First-principles data

formula & space group & case & method & remark & result \\
\hline
ThCu₃(010) surface & Cmcm & - & RPBE & - & energy of sulfur adsorption with the revised Perdew–Burke–Ernzerhof (RPBE) functional -2.874 eV \\
BaMnS₂ & Pnma & - & r2SCAN meta-GGA & - & formation energy -1.81 eV/atom \\
double perovskite Ba₂InNbO₆(100) surface & - & - & r2SCAN meta-GGA & with the H2O split & cation-site H₂O adsorption energy -1.47 eV; adsorption energy difference (H₂O minus NH₃) at a metal or metalloid cation site -0.54 eV \\
YAuTe₂ & Cm & - & r2SCAN+rVV10 & - & net spin moment 0.00 μ_B/atom \\
Zr5Al3N & P63/mcm & (11-22) surface & the study of adsorption in HSE06+D4 (starting from r2SCAN's structures) & - & H adsorption energy (HSE06+D4) -1.322 eV \\
RbBa₂Ta₃O₁₀ & P4/mmm & - & G0W0@r2SCAN & - & calculated G₀W₀ quasiparticle band gap 3.93 eV \\
CuBe₂GaTe₄ & I-4 & elements: metals & r2SCAN meta-GGA & - & lowest antisite pair formation energy 0.25 eV \\
La27Pt17Pb & P1 & - & r2SCAN meta-GGA & - & atomic volume 28.4 Å³/atom \\